1. I4/mmm Ba2SnO4(001) on Pnma Sb2Se3(101): r2SCAN+rVV10 separation work 0.263 J m⁻², minimum atom–atom distance between film and substrate 2.86 Å, interface dipole potential -0.872 eV
2. RbLaO2(0001)/BP(111)A junction, fit 3: r2SCAN+rVV10 separation work 0.295 J m⁻², minimum atom–atom distance between film and substrate 3.48 Å
3. Ag(111)/BaO2H2(001) junction: r2SCAN+rVV10 (remark: this method failed a lab check: work of separation) separation work 0.542 J m⁻²
4. NiSb2(010)/CuAl2(101) junction: r2SCAN+rVV10 separation work 1.55 J m⁻², minimum atom–atom distance between film and substrate 2.41 Å, contact potential difference (CPD) 0.120 eV
5. Pt(100)/BaMoO3(100) junction: r2SCAN+rVV10 separation work 2.33 J m⁻², minimum atom–atom distance between film and substrate 2.19 Å, contact potential difference (CPD) 2.53 eV
6. PtCoO2(0001)/Bi2Ir2O7(111) junction: r2SCAN+rVV10 separation work 3.78 J m⁻², minimum atom–atom distance between film and substrate 2.05 Å, contact potential difference (CPD) 1.60 eV
7. V2AlC(0001)/Mo3Si(100) junction: r2SCAN+rVV10 separation work 5.20 J m⁻², minimum atom–atom distance between film and substrate 2.52 Å, contact potential difference (CPD) 0.183 eV
8. P21/c MoO2(010) on P21/c Pd7Se2(100): r2SCAN+rVV10 separation work 1.08 J m⁻², minimum atom–atom distance between film and substrate 2.08 Å, contact potential difference (CPD) -0.274 eV